Compound; Symmetry; System; Method; S vibrational energy ħω (lowest of three modes, frozen host lattice) [meV]; Intermediate ħω of the three localized S modes in a rigid host lattice [meV]; ħω_max of the three S modes (fixed host) [meV]
RhAl (rhodium aluminide); Pm-3m, cubic; V_Al–S complex, S with 8 Rh and 5 Al neighbors; r2SCAN meta-GGA; 22; 28; 28
Ru2Al3; I4/mmm; interstitial S, most stable site, S next to 2 Al and 4 Ru; r2SCAN meta-GGA; 52; 52; 54